## AlB₄N₄P [R3m]
DFT-PBE results
density of states within about 0.2 eV of the Fermi level: 0.035 states/eV per atom

## sudburyite (palladium antimonide) [P6₃/mmc], +4.5% isotropic strain within the (101̄0) plane
DFT-PBE results
density of states within about 0.2 eV of the Fermi level: 0.477 states/eV per atom
energy relative to the unstrained cell: 27.23 meV/atom
mean in-plane stress, positive in tension: 4.591 GPa

## rock-salt zirconium nitride [Fm3̄m]
LDA (VWN) results
density of states within about 0.2 eV of the Fermi level: 0.341 states/eV per atom
mean Fermi velocity: 10.01 10⁵ m/s

## Sr₂RuNbO₆ [C2/m], -1.6% isotropic strain within the (001) plane
DFT-PBEsol results
density of states within about 0.2 eV of the Fermi level: 0.334 states/eV per atom
spin polarisation near the Fermi level: -72.23 %
largest spin moment on one atom: 0.744 μB
energy relative to the unstrained cell: 5.308 meV/atom
mean in-plane stress, positive in tension: -4.158 GPa

## RuCoPtSi₆ [Imm2]
DFT (LDA) results
density of states within about 0.2 eV of the Fermi level: 0.370 states/eV per atom

## PtPbSTe [R3m]
DFT-PBEsol results
density of states within about 0.2 eV of the Fermi level: 0.401 states/eV per atom
mean Fermi velocity: 6.955 10⁵ m/s

## FeCo₂Pt₃Ni₂ [P4mm]
DFT-PBEsol results
density of states within about 0.2 eV of the Fermi level: 1.252 states/eV per atom
spin polarisation near the Fermi level: -54.65 %
largest spin moment on one atom: 2.707 μB

## FeCo7 [P4/mmm]
DFT-PBEsol results
density of states within about 0.2 eV of the Fermi level: 1.109 states/eV per atom
spin polarisation near the Fermi level: -64.55 %
largest spin moment on one atom: 2.534 μB